First-principles data

## Ti2TaSb (space group P4/mmm)
GGA-PBEsol results
lowest optical phonon at the zone centre (negative if imaginary): 125.7 cm⁻¹
resistivity from phonons at 300 K (in the basal plane): 25.54 μΩ cm
resistivity from phonons at 300 K (along c): 18.51 μΩ cm
electron-phonon coupling constant λ: 0.271
electrons' mean free path at 300 K: 6.321 nm

## tetragonal WPt2Cu (space group P4/mmm)
SG4 results
lowest optical phonon at the zone centre (negative if imaginary): 102.5 cm⁻¹